First-principles data

optB88-vdW//rev-vdW-DF2 gives Ru(cyclo[C(CH2)CHCHCHCH])(MeCp) adsorbed on Ru(0001) (remark: the same calculation in rev-vdW-DF2 missed its lab check) a formation energy relative to Ru(s), CH4(g) and H2(g) of 10.37 eV.

RPBE//rev-vdW-DF2 predicts that adsorbed SiCl on Mo(111) (remark: the same calculation in rev-vdW-DF2 missed its lab check) has an E_f [SiH4(g)/HCl(g)/H2(g) reference] of -2.29 eV.

r2SCAN meta-GGA gives Cl_O in low-density a-InGaZnO4 (4.75 g/cm³) (at an O site originally bonded to Ga at 1.82 Å, In at 2.06 Å, In at 2.11 Å, Fermi level at the conduction band minimum, against ½Cl2 and ½O2) (remark: a learned potential made the glass; not checked against measurements; one site in one model; a lower form of another sort isn't counted) a formation energy of the defect in the +1 charge state of 1.94 eV.